We ran r²SCAN+rVV10 on monoclinic P21/c Hf₀.₅Zr₀.₅O₂ with 6.25% cation-site La doping and 1.56% of O sites vacant for charge compensation (0 GPa, Hf₁₅Zr₁₅La₂O₆₃ quasirandom supercell, single configuration) and found that its effective coordination number of La is 6.1, its mean bond length of La is 2.361 Å, its effective coordination number of Hf is 6.6, its mean bond length of Hf is 2.129 Å, its effective coordination number of Zr is 6.6 and its mean bond length of Zr is 2.141 Å. We ran r²SCAN+rVV10 on antipolar o-HfO₂ (Pbca) with 6.25% of cation sites occupied by La and 6.25% by Ta (0 GPa, Hf₂₈La₂Ta₂O₆₄ quasirandom supercell, single configuration) and found that its effective coordination number of La is 6.9, its mean bond length of La is 2.370 Å, its effective coordination number of Hf is 6.8, its mean bond length of Hf is 2.136 Å, its effective coordination number of Ta is 6.8 and its mean bond length of Ta is 2.053 Å. When polar Pca2₁ HfO₂ containing La on 6.25% of cation sites together with compensating O-site vacancies on 1.56% of O sites ((111) thin film under 0% biaxial strain, one quasirandom Hf₃₀La₂O₆₃ supercell) is calculated with r²SCAN+rVV10, the effective coordination number of La is 6.5, the mean bond length of La is 2.389 Å, the effective coordination number of Hf is 6.6, the mean bond length of Hf is 2.130 Å, the effective coordination number of O is 3.3 and the mean bond length of O is 2.135 Å. We ran r²SCAN+rVV10 on monoclinic P21/c HfO₂ with 12.5% cation-site La doping and 3.12% of O sites vacant for charge compensation (lattice-matched to the polar phase's (111) plane under +2% biaxial strain, own minimum-energy orientation, cation disorder from a single Hf₂₈La₄O₆₂ SQS) and found that its effective coordination number of La is 6.5, its mean bond length of La is 2.393 Å, its effective coordination number of Hf is 6.4, its mean bond length of Hf is 2.119 Å, its effective coordination number of O is 3.2 and its mean bond length of O is 2.130 Å. We ran r²SCAN+rVV10 on ZrO₂:(La,W) in the polar Pca2₁ phase, on 6.25% and 3.12% of cation sites respectively (0 GPa, Zr₂₉La₂WO₆₄ quasirandom supercell, single configuration) and found that its effective coordination number of La is 6.8, its mean bond length of La is 2.376 Å, its effective coordination number of Zr is 6.6, its mean bond length of Zr is 2.147 Å, its effective coordination number of W is 5.9 and its mean bond length of W is 1.955 Å. When (La, Al) co-substituted perovskite SrTiO₃ (1 La on Sr sites and 1 Al on Ti sites per 4 formula units) (most stable configuration found, (110)-oriented film pseudomorphic on SrRuO₃, P1 symmetry) is calculated with r²SCAN+rVV10 (remark: not checked against measurements; for one orientation of the dopants; its symmetry isn't settled), the effective coordination number of La is 11.0, the largest displacement of La from its ideal site is 0.09 Å, the mean bond length of Ti is 1.956 Å, the shortest bond of Ti is 1.928 Å, the effective coordination number of Ti is 6 and the largest displacement of Ti from its ideal site is 0.03 Å. When polar orthorhombic (Pca21) Hf0.5Zr0.5O2 with La on 12.5% of the cation sites and Ta on 12.5% of the cation sites (stress-free, one quasi-random Hf12Zr12La4Ta4O64 cell) is calculated with r²SCAN+rVV10 (remark: the polar phase is strongly distorted), the effective coordination number of La is 7.1, the mean bond length of La is 2.394 Å, the effective coordination number of Hf is 6.3, the mean bond length of Hf is 2.127 Å, the effective coordination number of Zr is 6.3 and the mean bond length of Zr is 2.140 Å. We ran r²SCAN+rVV10 on m-phase HfO₂ (P21/c) containing lanthanum at 3.12% and tantalum at 3.12% of all cations (0 GPa, Hf₃₀LaTaO₆₄ quasirandom supercell, single configuration) and found that its effective coordination number of La is 6.7, its mean bond length of La is 2.346 Å, its effective coordination number of Hf is 6.7, its mean bond length of Hf is 2.128 Å, its effective coordination number of Ta is 6.6 and its mean bond length of Ta is 2.046 Å. We ran r²SCAN+rVV10 on tetragonal (P42/nmc) HfO2 with La on 3.12% of the cation sites, Sc on 3.12% of the cation sites and compensating vacancies on 1.56% of the O sites (stress-free, one quasi-random Hf30LaScO63 cell) (remark: the tetragonal cell is distorted, and is tetragonal only on average) and found that its effective coordination number of La is 7.9, its mean bond length of La is 2.478 Å, its effective coordination number of Hf is 6.6, its mean bond length of Hf is 2.131 Å, its effective coordination number of Sc is 7.6 and its mean bond length of Sc is 2.227 Å. When antipolar o-ZrO₂ (Pbca) containing 12.5% La and 6.25% Ti on a cation basis plus compensating V_O on 3.12% of the O sublattice (0 GPa, Zr₂₆La₄Ti₂O₆₂ quasirandom supercell, single configuration) is calculated with r²SCAN+rVV10, the effective coordination number of La is 7.2, the mean bond length of La is 2.439 Å, the effective coordination number of Zr is 6.5, the mean bond length of Zr is 2.141 Å, the effective coordination number of Ti is 4.8 and the mean bond length of Ti is 1.939 Å. When antipolar o-Hf₀.₅Zr₀.₅O₂ (Pbca) containing 6.25% La and 3.12% Ti on a cation basis plus compensating V_O on 1.56% of the O sublattice (0 GPa, Zr₁₅Hf₁₄La₂TiO₆₃ quasirandom supercell, single configuration) is calculated with r²SCAN+rVV10, the effective coordination number of La is 6.6, the mean bond length of La is 2.389 Å, the effective coordination number of Hf is 6.7, the mean bond length of Hf is 2.129 Å, the effective coordination number of Zr is 6.7 and the mean bond length of Zr is 2.148 Å. We ran r²SCAN+rVV10 on antipolar Pbca HfO₂ co-doped with 6.25% La on the cation sublattice and 3.12% F on the anion sublattice (0 GPa, Hf₃₀La₂O₆₂F₂ quasirandom supercell, single configuration) and found that its effective coordination number of La is 7.0, its mean bond length of La is 2.366 Å, its effective coordination number of Hf is 6.8, its mean bond length of Hf is 2.137 Å, its effective coordination number of O is 3.4 and its mean bond length of O is 2.141 Å. When polar Pca2₁ Hf₀.₅Zr₀.₅O₂ containing La on 6.25% of cation sites together with compensating O-site vacancies on 1.56% of O sites ((111) thin film under -2% biaxial strain, one quasirandom Hf₁₅Zr₁₅La₂O₆₃ supercell) is calculated with r²SCAN+rVV10, the effective coordination number of La is 6.6, the mean bond length of La is 2.384 Å, the effective coordination number of Hf is 6.7, the mean bond length of Hf is 2.119 Å, the effective coordination number of Zr is 6.5 and the mean bond length of Zr is 2.127 Å. We ran r²SCAN+rVV10 on tetragonal HfO₂:La,Nb (P42/nmc, 6.25% La and 6.25% Nb relative to all cations) (0 GPa, Hf₂₈La₂Nb₂O₆₄ quasirandom supercell, single configuration) (remark: the tetragonal cell is distorted, and is tetragonal only on average) and found that its effective coordination number of La is 7.7, its mean bond length of La is 2.411 Å, its effective coordination number of Hf is 6.6, its mean bond length of Hf is 2.137 Å, its effective coordination number of Nb is 4.5 and its mean bond length of Nb is 1.920 Å. We ran r²SCAN+rVV10 on m-phase ZrO₂ (P21/c) containing lanthanum at 6.25% and tantalum at 6.25% of all cations (0 GPa, Zr₂₈La₂Ta₂O₆₄ quasirandom supercell, single configuration) and found that its effective coordination number of La is 6.7, its mean bond length of La is 2.358 Å, its effective coordination number of Zr is 6.7, its mean bond length of Zr is 2.145 Å, its effective coordination number of Ta is 6.5 and its mean bond length of Ta is 2.046 Å. We ran r²SCAN+rVV10 on rutile TiO2 with 1 La for Ti and 1 F for O in 16 formula units (lowest arrangement found, stress-free, space group Cm) (remark: not checked against measurements; the rutile cell is partly reconstructed; the rutile cell can't hold a distortion that may lower it) and found that its effective coordination number of La is 6.1, its largest displacement of La from its ideal site is 0.38 Å, its largest displacement of O from its ideal site is 0.50 Å and its largest displacement of F from its ideal site is 0.23 Å. We ran r²SCAN+rVV10 on P42/nmc ZrO₂ containing 6.25 cation% La, 3.12 cation% Si and compensating vacancies on 1.56% of O sites (0 GPa, Zr₂₉La₂SiO₆₃ quasirandom supercell, single configuration) and found that its effective coordination number of La is 7.9, its mean bond length of La is 2.424 Å, its effective coordination number of Zr is 6.6, its mean bond length of Zr is 2.150 Å, its effective coordination number of Si is 4.0 and its mean bond length of Si is 1.667 Å. When (La, Al) co-substituted perovskite SrTiO₃ (1 La on Sr sites and 1 Al on Ti sites per 4 formula units) (most stable configuration found, (001)-oriented film, +3% in-plane biaxial strain, P1 symmetry) is calculated with r²SCAN+rVV10 (remark: not checked against measurements; for one orientation of the dopants), the effective coordination number of La is 10.4, the largest displacement of La from its ideal site is 0.16 Å, the mean bond length of Ti is 1.951 Å, the shortest bond of Ti is 1.874 Å, the effective coordination number of Ti is 5.6 and the largest displacement of Ti from its ideal site is 0.14 Å. We ran r²SCAN+rVV10 on anatase TiO2 with 2 La for Ti and 1 O vacancy in 8 formula units (lowest arrangement found, stress-free, space group P1) (remark: not checked against measurements; the anatase cell is probably only metastable; the anatase cell is partly reconstructed) and found that its effective coordination number of La is 6.3, its largest displacement of La from its ideal site is 0.98 Å and its largest displacement of O from its ideal site is 1.53 Å. We ran r²SCAN+rVV10 on P21/c-phase HfO₂ with 6.25% of cation sites La, 6.25% of cation sites Gd and 3.12% of O sites vacant to compensate charge (0 GPa, Hf₂₈La₂Gd₂O₆₂ quasirandom supercell, single configuration) and found that its effective coordination number of La is 6.3, its mean bond length of La is 2.397 Å, its effective coordination number of Hf is 6.5, its mean bond length of Hf is 2.122 Å, its effective coordination number of Gd is 6.4 and its mean bond length of Gd is 2.297 Å. When polar o-ZrO₂ with 12.5% of the cations replaced by La, placed by filling adjacent cation planes normal to its b axis in turn, and 3.12% of the O sites vacant for compensation (unstrained Zr₂₈La₄O₆₂ supercell) is calculated with r²SCAN+rVV10, the effective coordination number of La is 6.9, the mean bond length of La is 2.402 Å, the effective coordination number of Zr is 6.5, the mean bond length of Zr is 2.144 Å, the effective coordination number of O is 3.3 and the mean bond length of O is 2.159 Å.